Simulation summary

With r²SCAN, we obtain for LaAuO2 (space group Immm) (at 600 K) a third-order anharmonic force in classically sampled thermal configurations as a percent of the harmonic force of 26, a 4ph percentage of the scattering rate of heat-carrying modes of 16 and a coherence contribution to lattice thermal conductivity in percent of 6. With r²SCAN, we obtain for Ca2TaN3 (space group Cmc21, #36) (at 600 K) a third-order anharmonic force in classically sampled thermal configurations as a percent of the harmonic force of 20, a 4ph percentage of the scattering rate of heat-carrying modes of 6 and a coherence contribution to lattice thermal conductivity in percent of 5.